Calculated properties

| formula | system | functional | remark | ΔH(298 K) relative to separated reactants [kJ mol⁻¹] |
|---|---|---|---|---|
| exit-channel complex of the gas-phase protolysis WCl6 + (CH3)3CNH2 ⟶ W((CH3)3CNH)Cl5 + HCl | singlet | PW6B95-D3(BJ)//ωB97X-D3(BJ) | not checked against measurements | 30.6 |